Computed values

compound; space group; system; functional; remark; result
tetragonal barium metatitanate; P4mm, #99; substitutional Pt impurity at the Ba site; hybrid DFT (HSE06); "the perfect host is probably unstable at 0 K; a further charge may be stable"; "highest stable charge 6 e; lowest stable charge 0.00 e"
ordered Ga0.75Al0.25P; P-43m, #215; substitutional Mn impurity at the Al site, alloy with ordered site occupancies; hybrid DFT (HSE06); "a charge may not be stable; this method missed its lab check"; highest stable charge 1 e
C-type scandium sesquioxide; -; Ru at an interstitial site; r2SCAN with HSE06 band edges; "a lower state may be missing; a further charge may be stable"; "highest stable charge 3 e; lowest stable charge 0.00 e"
ordered Mg0.5Zn0.5O; Pmc2_1, #26; substitutional Ta impurity at the Zn site, alloy with ordered site occupancies; r2SCAN with HSE06 band edges; "a further charge may be stable; a lower state may be missing"; highest stable charge 3 e
antimonselite (diantimony triselenide); -; substitutional N impurity at the Se site, 4c site, 3-fold coordinated by antimony, average site–Sb distance 2.87 Å; r2SCAN+rVV10 with HSE06 band edges; "a charge may not be stable; a further charge may be stable; this method missed its lab check"; highest stable charge 4 e
ordered In0.5Al0.5P; P-4m2, #115; substitutional Ti impurity at the Al site; hybrid DFT (HSE06); this method missed its lab check; "highest stable charge 1 e; lowest stable charge -1 e"
ordered Hf0.5Zr0.5O2; Cmmm, #65; substitutional Pd impurity at the Zr site; hybrid DFT (HSE06); a further charge may be stable; "highest stable charge 0.00 e; lowest stable charge -4 e"
ordered AlSb0.75As0.25; P-43m, #215; Cl at an interstitial site, alloy with ordered site occupancies; r2SCAN+rVV10 with HSE06 band edges; a lower state may be missing; "highest stable charge 1 e; lowest stable charge -1 e"
ordered Mg0.5Zn0.5Se; P-4m2, #115; substitutional Sc impurity at the Mg site, alloy with ordered site occupancies; r2SCAN+rVV10 with HSE06 band edges; "a further charge may be stable; this method missed its lab check"; "highest stable charge 1 e; lowest stable charge 0.00 e"
monoclinic ZrO2; P21/c; Sn on Zr's site; hybrid DFT (HSE06); a further charge may be stable; "highest stable charge 0.00 e; lowest stable charge -2 e"
3R-MoS2; R3m; Pd on Mo's site; hybrid DFT (HSE06); -; highest stable charge 0.00 e
rhombohedral Bi2Se3; R-3m; interstitial Pd; DD-RSH-CAM; "a lower state may be missing; a further charge may be stable; a charge may not be stable; this method missed its lab check"; highest stable charge 2 e